First-principles data

Pca2₁ Hf₀.₅Zr₀.₅O₂, (001) film, -3% biaxial strain, Hf₁₆Zr₁₆O₆₄ SQS cell, homogeneous polarization switching via Pbcm with O crossing the cation planes | LDA (remark: the same calculation in r2SCAN+rVV10 missed its lab check; real films switch at far lower fields) | intrinsic coercive field from the path's steepest slope (forward) 20.3 MV/cm | intrinsic coercive field from the path's steepest slope (backward) 20.5 MV/cm